Compound  Symmetry  Case  Theory  Remark  Result
Pb11Bi intermetallic  Pmm2, #25  -0.8% uniaxial strain parallel to [001]  PBEsol  doubtful: the k-mesh, or the interpolation on it, may be too coarse  energy relative to the unstrained cell 0.362 meV/atom; uniaxial stress, positive in tension -0.563 GPa
hafnium titanium oxide (HfTi3O8)  C2/m, #12  (100) plane strained biaxially by +1.5%  GFN1-xTB (tight binding)  -  energy relative to the unstrained cell 3.257 meV/atom; mean in-plane stress, positive in tension 3.584 GPa
SnSi3Ge4  Pmm2  +2% biaxial strain in the (001) plane, other dimensions held  PBE  -  energy relative to the unstrained cell 8.544 meV/atom; mean in-plane stress, positive in tension 2.816 GPa
SnZrS2Se2  -  two-dimensional (2D) nanosheet, biaxially strained in plane by +1.2%  SevenNet-l3i5 (machine-learned potential)  -  energy relative to the unstrained cell 2.348 meV/atom; mean in-plane stress, positive in tension 0.741 N/m
CeHf3Si4  Pm  +1% uniaxial strain along [100], other dimensions held  SevenNet-l3i5 (machine-learned potential)  -  energy relative to the unstrained cell 1.257 meV/atom; uniaxial stress, positive in tension 2.157 GPa
tin oxide (SnO)  Pmn21, #31  (010) plane strained biaxially by +1%  MACE-MPA-0+D3(BJ) (machine-learned potential)  -  energy relative to the unstrained cell 0.654 meV/atom; mean in-plane stress, positive in tension 0.515 GPa
potassium yttrium fluoride (KYF4)  R-3m, #166  -3.6% uniaxial strain parallel to [11-20]  PBEsol  -  energy relative to the unstrained cell 5.980 meV/atom; uniaxial stress, positive in tension -3.149 GPa
scandium gallium aluminum phosphide (ScGaAl2P4)  P4/mmm, #123  (001) plane strained biaxially by +3%  GFN1-xTB (tight binding)  -  energy relative to the unstrained cell 16.89 meV/atom; mean in-plane stress, positive in tension 4.962 GPa